Simulation summary

ordered HfS1.5Se0.5, 2D form by GGA-PBEsol => theoretical smallest direct gap 0.808 eV